DFT results

According to HSE06, Sc2FeRuIn2 (space group Amm2) (+1.2% uniaxial strain along [100]) has a volume of 17.8 Å^3/atom. At the PBEsol level, Al3 Co1 Cu1 Ni1 (space group Amm2) shows a volume of 12.3 Å^3/atom. At the HSE06 level, Al1 As1 Ga2 Sb2 (space group P3m1) (constrained to the Ga2AlPSb2 lattice) shows a minimum optical phonon frequency ω_min at the Γ point (imaginary modes negative) of 45.74 1/cm. At the r2SCAN level, Au (space group Fm-3m) (uniaxial strain ε = -1.5% along [001]) shows an average DOS within approximately ±0.2 eV of the Fermi level of 0.270 states/eV per atom, a mean magnitude of the group velocity on the Fermi surface of 14.28 10⁵ m/s, an orientationally averaged unscreened plasma frequency of 9.132 eV, an in-plane Drude plasma frequency of 9.144 eV, a Drude plasma energy ħω_p along the c axis of 9.109 eV and an orientation-averaged ρλ product of 8.511 10⁻¹⁶ Ω m². Experimentally, unstrained Au (Fm-3m) has a plasma energy of 9.1 eV (Drude model parameter), a plasma energy of 8.89 eV (Drude fit to optical data) and a plasma energy of 8.6 eV (Drude model). According to PBEsol, Mg2CoZn2Hg (space group C2/m) has an elastic-constant Debye temperature TD of 327.2 K. At the PET-OMAD-S (machine-learned potential) level, IrRhAl2 (space group Cmme) shows a volume of 13.7 Å^3/atom. At the r2SCAN level, CrSbF6 (space group R-3) (+1.5% shear strain between [1-100] and [0001]) (remark: doubtful: it relaxed to a cell whose proportions differ from the given one's by over 8%) shows a maximum spin magnetic moment on a single atom of 2.559 μB, a ΔE vs. the undeformed cell of 0.405 meV per atom and a τ of 0.597 GPa. According to PET-OMAD-S (machine-learned potential), Cd1 S2 Sc1 (space group R-3m) (constrained to the MgScS2 lattice) (remark: without LO-TO splitting) has a highest Γ-point phonon frequency of 330 1/cm. At the LDA level, F6 Pb1 W1 (space group P312) (remark: doubtful: it relaxed to a cell whose proportions differ from the given one's by over 8%) shows an E_form of -2.43 eV per atom. At the HSE06 level, Hf2 Mo1 Zr1 (space group P4/mmm) shows a minimum optical phonon frequency ω_min at the Γ point (imaginary modes negative) of 58.44 1/cm. According to MACE-MPA-0 (machine-learned potential), Nb3 Ni2 (space group I4/mmm) has an elastic tensor component C44 of 69.63 GPa and a νH of 0.331. At the PBEsol level, Ge1 Ni2 Si1 Y2 (space group P-6m2) shows a volume of 17.5 Å^3/atom.